First-principles data

scalar-relativistic ωB97M-V run on S–Os pair (neutral atoms, isolated), lowest electronic state found, classical scattering by the repulsive part of the potential, by centre-of-mass energy (remark: not checked against measurements) finished: momentum-transfer cross section (at 100 eV) = 3.96 Å², momentum-transfer cross section (at 300 eV) = 2.53 Å², momentum-transfer cross section (at 1000 eV) = 1.36 Å², momentum-transfer cross section (at 3000 eV) = 0.697 Å²
scalar-relativistic PBE0 run on He–S pair (neutral atoms, isolated), lowest electronic state found, classical scattering by the repulsive part of the potential, by centre-of-mass energy (remark: not checked against measurements) finished: momentum-transfer cross section (at 100 eV) = 1.08 Å², momentum-transfer cross section (at 300 eV) = 0.518 Å², momentum-transfer cross section (at 1000 eV) = 0.166 Å², momentum-transfer cross section (at 3000 eV) = 0.0478 Å²
scalar-relativistic CCSD(T) run on Na–Tl pair (neutral atoms, isolated), lowest electronic state found, classical scattering by the repulsive part of the potential, by centre-of-mass energy (remark: not checked against measurements) finished: momentum-transfer cross section (at 100 eV) = 3.95 Å²
scalar-relativistic CCSD(T) run on Mn–Ge pair (neutral atoms, isolated), lowest electronic state found, classical scattering by the repulsive part of the potential, by centre-of-mass energy (remark: not checked against measurements; less sure, as one determinant describes the pair poorly) finished: momentum-transfer cross section (at 100 eV) = 3.69 Å², momentum-transfer cross section (at 300 eV) = 2.26 Å²